DFT results

PtIn8O8 (space group Fm-3m) | r2SCAN shifted to the HSE06 gap | long-wavelength index of refraction 2.53 | ε_∞ 6.41 | index of refraction at 589 nm 2.86 | threshold energy for direct absorption of 1 per micrometer 1.78 eV | calculated onset–gap separation (E_onset − E_gap) 0.02 eV | threshold energy for direct absorption of 10 per micrometer 2.81 eV
orthorhombic Y2PdS (space group Cmcm) | DFT (r2SCAN) | B_0 92 GPa